We ran HSE06@PBE on HfO₄Zr (P4/mmm) and found that its theoretical smallest direct gap is 5.321 eV.

When MoTe₄W (Pmmn) (ε_[001] = +1.5%, uniaxial) is calculated with HSE06@PBE, the theoretical smallest direct gap is 1.295 eV.

We ran HSEsol on O₆Pb₂SnTi (I4mm) and found that its theoretical smallest direct gap is 3.747 eV.

We ran PBE0@PBE on zinc silicon nitride (P3m1) ((0001) plane strained biaxially by +2.25%, remaining dimensions unchanged) and found that its theoretical smallest direct gap is 2.516 eV.